Calculated properties

orthorhombic ordered Mg0.5Zn0.5Ga [Pnma, no. 62] / r2SCAN / shortest Zn–Ga bond length: 2.56 angstrom / dNN(Ga–Ga): 2.58 angstrom / shortest Mg–Ga bond length: 2.87 angstrom
tetragonal La8GeAs5 [I-4, no. 82] / r2SCAN+rVV10 / shortest La–As bond length: 3.02 angstrom / shortest La–Ge bond length: 3.05 angstrom